* amorphous InGaZnO4 of low density (5.24 g/cm³), Zn atom (neighbours O at 1.88, 1.89 and 1.91 Å; nearest metal Ga at 3.02 Å; 2.06 Å from the defect) at an O vacancy (charge +1; the missing O was bonded to 2 Ga and 1 Zn; nearest metals Ga at 1.8 Å, Zn at 2.1 Å, Ga at 2.5 Å, In at 3.4 Å and In at 3.7 Å): LAK on r2SCAN geometries (remark: a learned potential made the glass; this form is never the stable one in HSE06) net s spin on the atom (in its PAW sphere) -0.001 electrons, net p spin on the atom (in its PAW sphere) 0.009 electrons, net d spin on the atom (in its PAW sphere) 0.016 electrons